According to HSE06, the (10-10) surface of NaIrS2 in P-3m1 (12.6 Å film) has a calculated band gap of 1.29 eV.

According to HISS, the (010) surface plane of YSeO3F in P21/m (thickness t = 7.0 Å) has a calculated band gap of 6.51 eV.

At the PBEsol level, the (110) surface plane of Ga6ZnCa2 in C2/m (thickness t = 20.1 Å) shows a calculated band gap of 0.00 eV.

According to HSE06, a film, in (010) orientation, of PtIr2 (about 12 Å thick, with cobalt in place of the outermost iridium) has a calculated band gap of 0.00 eV.

According to HSE06, Sr3BaPBr5 in Imm2 has a calculated band gap of 2.74 eV.

According to HISS, the (010) surface of IrCo5Al6 in Cmmm (12.1 Å film) has a calculated band gap of 0.00 eV.

According to PBEsol, the (010) surface of MgCdS2 in Cm (10.2 Å film) has a calculated band gap of 2.35 eV.

According to N12-SX, the (11-20) surface plane of CuInS2 (copper indium disulfide) in R3m (thickness t = 7.8 Å) has a calculated band gap of 1.31 eV. Experiment gives bulk CuInS2 (tetragonal, I-42d) a band gap of 1.5 eV (direct).

At the LDA level, SnGe2C3Si2 in P1 (remark: doubtful: the gap is so narrow that the bands may be crossed or inverted) shows a calculated band gap of 0.03 eV.

According to PBEsol, the (010) surface of Tl2ZrSe3 in P21/m (8.0 Å film) has a calculated band gap of 1.62 eV.

At the AM05 level, the (100) surface of La2Ag2O5 in C2/m (18.4 Å film) shows a calculated band gap of 0.00 eV.

According to r2SCAN, ZnGeSbP in I212121 has a calculated band gap of 0.38 eV.

At the mTASK level, the (100) surface plane of Au2RhY in I4/mmm (thickness t = 8.0 Å) shows a calculated band gap of 0.00 eV.

At the HSE06 level, a film, in (010) orientation, of SnAgAu4 (approximately 13 Å thick, indexed in the ordered unit cell, with In on the outermost Au sites) shows a calculated band gap of 0.00 eV.

At the LDA level, CdMgSSe in Pmn21 shows a calculated band gap of 1.15 eV.

At the revTPSS level, AlW5 in C2/m shows a calculated band gap of 0.00 eV.

According to HSE06, the (100) surface plane of Ni6SiS2 in I4mm (thickness t = 6.9 Å) has a calculated band gap of 0.00 eV.

According to r2SCAN, the (100) surface plane of NiCo3 in Pmmn (thickness t = 6.0 Å) has a calculated band gap of 0.00 eV.

At the HSE06 level, Ru4Au5 in I4/mmm shows a calculated band gap of 0.00 eV.

According to PBEsol, the (001) surface plane of NiYGe2 in Cmcm (thickness t = 4.1 Å) has a calculated band gap of 0.00 eV.

According to SG4, the (101) surface plane of Ga2V6C in I4/mmm (thickness t = 4.4 Å) has a calculated band gap of 0.00 eV.

According to HSE06, Fe4Rh5Cu in P4/mmm has a calculated band gap of 0.00 eV.

At the HSE06+D3 level, a 2D sheet of MoWS3Se in Pmc21 (2L) shows a calculated band gap of 1.80 eV.

At the HISS level, the (100) surface plane of MnCaSb2 in P4/nmm (thickness t = 10.7 Å) (remark: not the ground state) shows a calculated band gap of 0.00 eV.